P diffusion along the Σ13 (31-40)[0001] symmetric tilt grain boundary in hcp Ru by DFT (PBEsol) (remark: the same calculation in r2SCAN missed its lab check) => activation energy Q for diffusion parallel to [0001], incl. any defect formation 2.54 eV, activation energy Q for diffusion parallel to [5-720], incl. any defect formation 2.85 eV, activation energy difference relative to bulk diffusion, along the easiest direction -1.42 eV, effective boundary activation energy with segregation, Q_gb + E_seg, minus the bulk activation energy (lowest-Q direction) -3.65 eV
Zn diffusion along the Σ11 (113)[1-10] symmetric tilt grain boundary in fcc Cu by RPBE (remark: the same calculation in r2SCAN missed its lab check) => activation energy Q for diffusion parallel to [1-10], incl. any defect formation 1.09 eV, activation energy Q for diffusion parallel to [33-2], incl. any defect formation 1.52 eV, activation energy difference relative to bulk diffusion, along the easiest direction -0.55 eV, effective boundary activation energy with segregation, Q_gb + E_seg, minus the bulk activation energy (lowest-Q direction) -0.62 eV